{"formula": "H at the coincidence interface of Ru(0001) with bcc Ta(110)", "case": "most stable site, one solute atom per 0.76 nm², matched at 6:5 surface cells, rotated by 19.5°, Ta strained by 0.2% and -1.8%", "xc": "r2SCAN", "remark": "an idealized interface, with no sites tried inside the Ta", "d_min(H-Ta) at the H solute [Å]": 1.92, "Bader charge on the H solute atom [e]": -0.72, "Voronoi volume of the H solute [Å3]": 10.3}
{"formula": "interstitial H at the metastable form of the coincidence interface of Al-terminated θ-CuAl2(001) with Ta-terminated WC-type TaN(0001)", "case": "most stable site, one solute atom per 1.08 nm², matched at 3:15 surface cells, rotated by 15°, TaN strained by 0.1% and -3.7%", "xc": "r2SCAN", "remark": "an idealized interface, with no sites tried inside the TaN; the clean interface may be only metastable", "d_min(H-Ta) at the H solute [Å]": 1.93, "d_min(H-Al) at the H solute [Å]": 2.16, "d_min(H-Cu) at the H solute [Å]": 2.41, "Voronoi volume of the H solute [Å3]": 9.1}